r2SCAN+rVV10 with independent particles and r2SCAN+rVV10's gap run on Cs2PtSb2 (No. 63) finished: independent-particle electronic dielectric constant = 10.59, spread of the absorption onset energy E_onset between polarisations = 0.16 eV
r2SCAN+rVV10 with independent particles and HSE06's gap run on P8S3 (No. 146) finished: independent-particle electronic dielectric constant = 6.18, spread of the absorption onset energy E_onset between polarisations = 0.06 eV, theoretical maximum solar cell efficiency for a film 500 nm thick = 8.4 %, absorption coefficient at 589 nm = 0.00 per μm